[PBEsol] spinel ZnGa2O4 in Fd-3m, element: Ga: average σ_iso(⁷¹Ga) = 1608 ppm, spread of σ(⁷¹Ga) over crystallographic sites = 0 ppm